First-principles data

crystal, symmetry, functional, result
LiY2AgS4, P2/m, r2SCAN meta-GGA, mh* at 12° from [10−1] 0.32 m_0; hole effective mass along the b axis 1.2 m_0; mh* at 10° from [101] 1.6 m_0
K2CeSb2S6, "C2/m, No. 12", r2SCAN+rVV10, mh* along a 0.82 m_0; hole effective mass along the b axis 0.97 m_0; out-of-plane hole effective mass (⊥ ab) 9.0 m_0
MnAsO2At, "P21/m, No. 11", r2SCAN meta-GGA, "hole effective mass along the b axis 0.28 m_0; c-axis hole mass mh,c 2.0 m_0; mh* (⊥ bc plane) 18 m_0"
C28H24N2S2, "P-1, No. 2", r2SCAN+rVV10, mh* at 10° from [1−10] 2.7 m_0; mh* at 9° from [11−1] 5.3 m_0; mh* at 16° from [111] 9.7 m_0
BaAg2F6, "C2/c, No. 15", r2SCAN meta-GGA, effective mass of holes at 14° to the ab-plane normal 9.5 m_0; mh at 14° to [100] 25 m_0
magnesium diselenite, "Pbcn, No. 60", r2SCAN meta-GGA, "c-axis hole mass mh,c 0.61 m_0; hole effective mass along the b axis 2.5 m_0; mh* along a 4.2 m_0"
Sr3AcRhO6, "R-3c, No. 167", r2SCAN meta-GGA, "hole eff. mass (ab plane) 4.7 m_0; c-axis hole mass mh,c 2.3 m_0"
tin monoxide, "Pca21, No. 29", r2SCAN+rVV10, "hole effective mass along the b axis 0.61 m_0; mh* along a 1.3 m_0; c-axis hole mass mh,c 1.4 m_0"